First-principles data

| formula | space group | system | theory | result |
|---|---|---|---|---|
| VMoO5 | P4/nmm | - | PBE | formation energy from the elements -2.15 eV atom⁻¹ |
| YbO | P6₃/mmc, hexagonal | no spin | r²SCAN | formation energy from the elements -2.93 eV atom⁻¹ |
| Sc3SbSe6 | C2/m | - | r2SCAN+rVV10 | computed minimum direct energy gap 1.95 eV |
| Na₅IO₆ | C2/m, monoclinic | - | PBE | net spin moment 0.00 μ_B/atom |
| Mn₂MoO₄ | C2/c, monoclinic | - | r2SCAN+U+rVV10 | crystallographic density D_x 5.29 g/cm^3; formation energy with respect to competing phases 18 meV/atom |
| BeAlAsTe | Pmn2₁, orthorhombic | - | HSE06 | computed band-gap energy 2.42 eV |
| BaLuF₅ | P4/nbm, tetragonal | gap: HSE06, wavelength: 589, thickness: 500 | r2SCAN with independent particles and HSE06's gap, at long wavelengths | index of refraction n(λ → ∞) at the independent-particle level 1.59; long-wavelength birefringence in the independent-particle approximation 0.017 |
| YSnAs₂ | P4/nmm, tetragonal | - | the learned potential PET-MAD, at its own relaxed structure and not DFT's | volume V after geometry optimisation with a machine-learned force field 24.85 A^3/atom; MLIP formation energy (MLIP-relaxed structures) -0.858 eV atom⁻¹; formation energy with respect to competing phases, with relaxations and energies from the same ML interatomic potential 87 meV/atom |
| Cs4NaGdTe4 | I-4 | - | PBE | formation energy from the elements -1.12 eV atom⁻¹ |
| NaAcO₂ | C2/c, monoclinic | - | r²SCAN | optical dielectric constant calculated with r2SCAN 3.47 |
| YBi₂O₄Cl | P4/mmm, tetragonal | - | HSE06 | formation energy from the elements -2.06 eV atom⁻¹ |
| LaAuSn | P6₃mc, hexagonal | - | r²SCAN | formation energy from the elements -0.94 eV atom⁻¹ |